{"formula": "monoclinic Ni₃PtSi₄", "sg": "P2₁/m", "case": "(010) facet, 5.1 Å film", "xc": "r2SCAN+rVV10", "WF [eV]": 4.74}
{"formula": "orthorhombic As₃Ba₄Mg₄O₂P", "sg": "Amm2", "xc": "hybrid DFT (HSE06)", "average distance between P and its 8 nearest neighbours [Å]": 3.040}
{"formula": "Hf2GaN", "sg": "R3m", "case": "(11-20) surface, 4.8 Å film", "xc": "r2SCAN+D3(BJ)-ATM", "WF [eV]": 3.58}
{"formula": "monoclinic Hf₂InTe₄", "sg": "P2/m", "case": "neutral vacant Te site (Va_Te) (5-fold site), 28-atom cell", "xc": "BEEF-vdW", "electronic density of states near the Fermi level (within about 0.4 eV) [states/eV per atom]": 0.450}
{"formula": "rhombohedral F₆InRh", "sg": "R3̄", "case": "Ru-for-Rh substitution (Ru_Rh), 1 in 4", "xc": "LDA+U", "cell spin magnetic moment [μB]": 1, "largest single-site spin moment (m_max) [μB]": 0.817}
{"formula": "ZrS", "sg": "P4/nmm", "case": "W substituting for Zr, 5% W", "xc": "vdW-DF3-opt1", "electronic density of states near the Fermi level (within about 0.4 eV) [states/eV per atom]": 0.541}
{"formula": "tetragonal Se₄V₅", "sg": "I4/m", "xc": "HISS", "theoretical E_g [eV]": 0.00}
{"formula": "Hf3Ti2C2N3", "sg": "Imm2", "case": "(010) surface, 6.7 Å film", "xc": "HSE12", "electronic density of states near the Fermi level (within about 0.2 eV) [states/eV per atom]": 0.197}